monoclinic cesium beryllium bromide Cs2BeBr4 [P21/m]; r²SCAN+rVV10; E_hull 16 meV atom⁻¹; E_coh per atom 3.36 eV per atom; mass density 3.98 g cm⁻³
monoclinic copper rhenium fluoride CuReF6 [Cc]; DFT (r2SCAN); Cu atomic magnetic moment μ(Cu) -0.62 Bohr magnetons; Re atomic magnetic moment μ(Re) 1.31 Bohr magnetons
orthorhombic zinc palladium platinum oxide ZnPdPt2O6 [Cmmm]; DFT (r2SCAN); first-order pressure coefficient of the electronic gap 15.8 meV/GPa; calculated hydrostatic deformation potential of the gap (dE_g/dlnV) -3.42 eV; calculated V(∂Eg^dir/∂V) -3.49 eV; incompressibility K 216 GPa
SrSbS2F [P4/nmm], 121Sb Mössbauer spectrum; r²SCAN+rVV10; δ(Sb) relative to InSb -6.06 mm/s; Sb quadrupole coupling constant 11.42 mm/s; electric field gradient Vzz at Sb -26.0 ×10²¹ V/m²; Sb quadrupolar asymmetry parameter ηQ 0.00
orthorhombic manganese iron germanide MnFeGe [Pnma]; DFT (r2SCAN); average Bader volume of Mn 11.7 Å^3; average Bader volume of Fe 12.1 Å^3; average Bader volume of Ge 16.2 Å^3
orthorhombic V14WFe intermetallic [Cmmm]; r²SCAN+SOC; magnetocrystalline anisotropy coefficient 0.24 MJ/m³; magnetocrystalline anisotropy energy 0.079 meV per magnetic atom; spin-only saturation magnetization μ₀M_s 0.11 T
triclinic Pb2SiO4 (lead orthosilicate) [P-1]; r²SCAN shifted to the HSE06 gap; threshold energy for direct absorption of 1 per micrometer 4.12 eV; calculated optical absorption onset relative to Eg 0.49 eV; threshold energy for direct absorption of 10 per micrometer 4.35 eV; α at 589 nm (direct transitions only) 0.00 per μm; ideal solar cell efficiency η (thickness L = 0.5 μm, direct absorption) 0.1 %
orthorhombic W2RhIr intermetallic [Pmm2]; DFT (r2SCAN); worst-axis resistivity scaling figure of merit ρ0 × λ 8.61 ×10⁻¹⁶ Ω m²
rhombohedral rubidium lanthanum zirconium selenide Rb3La3ZrSe8 [R-3m]; r²SCAN+rVV10; effective mass of holes in the a–b plane 0.77 m_e; c-axis hole effective mass 8.2 m_e
hexagonal strontium zirconium nitride SrZr3N4 [P63/mmc]; DFT (r2SCAN); spectral reflectance R(λ) at 450 nm 14 %; spectral reflectance R(λ) at 550 nm 27 %; spectral reflectance R(λ) at 633 nm 83 %; spectral reflectance R(λ) at 650 nm 84 %
monoclinic CsSBr2 [C2]; r²SCAN+rVV10; splitting of the top two valence bands 0.21 eV
orthorhombic barium indium titanium telluride Ba2InTiTe5 [Cmc21]; r²SCAN+rVV10; average Bader volume of Ba 28.4 Å^3; average Bader volume of In 22.9 Å^3; average Bader volume of Ti 13.2 Å^3; average Bader volume of Te 43.6 Å^3